Simulation summary

According to PBE0-D3(BJ)//ωB97X-D3(BJ), gaseous MoCl5(OSiMe3) (name: pentachloro(trimethylsiloxo)molybdenum) (remark: not checked against measurements; the ion is at best metastable) has an adiabatic ionization energy (AIE) of 9.14 eV. According to ωB97M-V//ωB97X-D3(BJ), gaseous Mo(O)H(iPr-amd) (name: (N,N'-diisopropylacetamidinato)hydridooxomolybdenum) (remark: not checked against measurements; a ground state's spin is unsure) has an adiabatic ionization energy (AIE) of 6.58 eV. At the PBE0-D3(BJ)//ωB97X-D3(BJ) level, gaseous TeH(NHtBu) (name: (tert-butylamido)hydridotellurium) (remark: not checked against measurements; the ion is at best metastable) shows an adiabatic ionization energy (AIE) of 7.38 eV. According to B2GP-PLYP-D3(BJ)//ωB97X-D3(BJ), gaseous CoCp(CO)(CNMe) (name: carbonyl(cyclopentadienyl)(methyl isocyanide)cobalt) (remark: not checked against measurements; the double hybrid and the other functionals disagree) has an adiabatic ionization energy (AIE) of 7.20 eV and an EA (adiabatic) of -1.94 eV.